DFT results

(0001) face of beta-Si3N4 with a mixed termination of 6.0 Cl and 6.0 NH per square nanometre, reaction MoF6 → MoF5(Cl)* + F* (in which the surface's Si-Cl bond parts, with what it took from the surface in brackets), supercell area of 1.50 nm² by r2SCAN+rVV10 -> d_TS(F–Si) of the bond formed in the reaction 1.91 Å, d_TS(Si–Cl) of the bond cleaved in the reaction 2.49 Å, lower bound on the imaginary frequency along the reaction coordinate at the transition state 96 cm⁻¹, zero-point energy correction to the transition-state energy relative to the separated reactants 0.04 eV